{"formula": "monoclinic hafnium oxide", "sg": "No. 14", "case": "Pd(Hf) defect, spin-polarized, total moment 1 μB at charge state -1 and 0 μB at charge state -2, not the lowest-energy structure but a metastable one at charge state -1", "xc": "DFT-r2SCAN", "mass-weighted structural difference ΔQ = (Σ m_i ΔR_i²)^½ between charge states -1 and -2 [amu^½ Å]": 5.70, "largest shift in atomic position between the relaxed -1 and -2 charge states [Å]": 0.48}
{"formula": "β-silicon nitride", "sg": "No. 176", "case": "Re(Si) defect, total magnetic moment 1 μB for q = -2 and 0 μB for q = -3", "xc": "HISS", "remark": "one charge is never the lowest (negative U)", "mass-weighted structural difference ΔQ = (Σ m_i ΔR_i²)^½ between charge states -2 and -3 [amu^½ Å]": 2.91, "largest shift in atomic position between the relaxed -2 and -3 charge states [Å]": 0.41}
{"formula": "4H-silicon carbide", "case": "S(Si) defect, at a cubic (k) Si lattice site, total spin moment 1 μB in the +1 charge state and 0 μB in the 0 charge state", "xc": "DFT-HSE06", "remark": "the same atoms are lower as another defect", "mass-weighted structural difference ΔQ = (Σ m_i ΔR_i²)^½ between charge states +1 and 0 [amu^½ Å]": 0.92, "largest shift in atomic position between the relaxed +1 and 0 charge states [Å]": 0.13}
{"formula": "α-quartz silica", "case": "Be(Si) defect, total magnetic moment 1 μB for q = -1 and 0 μB for q = -2", "xc": "HISS", "mass-weighted structural difference ΔQ = (Σ m_i ΔR_i²)^½ between charge states -1 and -2 [amu^½ Å]": 2.98, "largest shift in atomic position between the relaxed -1 and -2 charge states [Å]": 0.28}